LAK on r2SCAN geometries predicts that a Zn atom (bonded to 4 O at 1.89 to 2.12 Å) in amorphous indium-zinc oxide (1:2 In:Zn) (no defects, quench #5) (remark: such values missed their lab check; a learned potential made the glass) has a nuclear quadrupole coupling constant C_Q of ⁶⁷Zn of -14.5 MHz.
r2SCAN with semicore states predicts that a Zn atom (bonded to 4 O at 1.94 to 2.05 Å) (the lower in coupling of 2 such) in amorphous gallium-zinc oxide (1:5 Ga:Zn) (no defects, quench #6) (remark: such values missed their lab check; a learned potential made the glass) has a nuclear quadrupole coupling constant C_Q of ⁶⁷Zn of -19.8 MHz.
r2SCAN with semicore states gives a Zn atom (bonded to 4 O at 1.85 to 2.11 Å) in a-InGaZnO (In:Ga:Zn = 2:3:1) (no defects, quench #6) (remark: such values missed their lab check; a learned potential made the glass) a nuclear quadrupole coupling constant C_Q of ⁶⁷Zn of 32.5 MHz.
LAK on r2SCAN geometries predicts that a Zn atom (bonded to 4 O at 1.90 to 2.12 Å) in a-InGaZnO (In:Ga:Zn = 5:1:6) (no defects, quench #6) (remark: such values missed their lab check; a learned potential made the glass) has a nuclear quadrupole coupling constant C_Q of ⁶⁷Zn of 28.7 MHz.